First-principles data

1. Pt1 Sn4 [P3_121]: r²SCAN energy of formation -0.18 eV per atom
2. Co1 Mn8 Pt7 [I4/mmm]: r²SCAN energy of formation -0.65 eV per atom
3. BaW3ReN5 [P4mm]: r2SCAN+rVV10 energy of formation -0.59 eV per atom
4. P4 Ra1 Rh2 [I4/mmm]: r²SCAN energy of formation -0.81 eV per atom
5. Al1 Nb3 Sb3 Si2 [Pmmn]: r²SCAN energy of formation -0.43 eV per atom
6. Ga1 Ge2 Ni2 Zn1 [R3m]: GGA-PBEsol energy of formation -0.26 eV per atom
7. Mg2Al2Se5 [R-3m]: r2SCAN+rVV10 energy of formation -1.21 eV per atom
8. BaBi4Ti4O15 [Cmc21]: r²SCAN energy of formation -2.51 eV per atom